First-principles data

Formula	Space group	Case	Functional	Remark	Result
Zn3In3As2PTe3	Cm	-	r2SCAN+SOC	-	theoretical bandgap energy 0.53 eV
WMoGe4	C2/m	-	r²SCAN	-	average nearest-neighbor distance at the 10-coordinate W site 2.711 Å
ordered Mg0.8Zn0.2S	I-4m2	-	PET-OMat-S (machine-learned potential)	-	Hill-averaged shear modulus GH 21.41 GPa; VRH Young's modulus 57.10 GPa; elastic tensor component C11 92.97 GPa; elastic tensor component C12 29.35 GPa; elastic tensor component C13 48.54 GPa; elastic tensor component C33 75.59 GPa
Sr3Al2O6	I4/mmm	-	r²SCAN	-	V/N 12.9 Å³ per atom
Ti6Nb3NiPd2	Cmmm	-	optB88-vdW	-	mean density of states in a window of roughly ±0.4 eV centred on EF 1.071 states/eV per atom
Hf2ZrCN	R3m	-	GGA-PBEsol	doubtful: the cell is unstable against strain in DFT	elastic tensor component C11 376.5 GPa; elastic tensor component C12 79.29 GPa; elastic tensor component C13 97.15 GPa; elastic tensor component C33 351.9 GPa; elastic tensor component C44 -16.99 GPa
PtSiS	Pca21	at 15 GPa	r2SCAN-L	-	V/N 15.2 Å³ per atom
B19 TiAu	Pmma	-	optB86b-vdW	-	magnetic moment per atom 0.43 μB/atom
ordered Ta0.5Nb0.5Zn	P4/mmm	-	GGA-PBEsol	doubtful	avg. Fermi velocity vF 5.644 10⁵ m/s
Bi4As2Se3	P-3m1	uniaxial [1-100] strain of -3%	B3LYP	-	theoretical minimum vertical band gap 1.189 eV
W2GaC	R3m	-	r²SCAN	-	unit cell dimension a 2.995 Å; lattice constant c 20.22 Å; density ρ 14.26 g/cm^3; mean distance to the closest neighbouring atom 2.279 Å; smallest first-neighbour distance of gallium 2.731 Å; distance from Ga to its farthest first-shell neighbor 2.995 Å
Mg3Zn3Se4Te2	P3m1	-	r²SCAN	-	theoretical bandgap energy 1.50 eV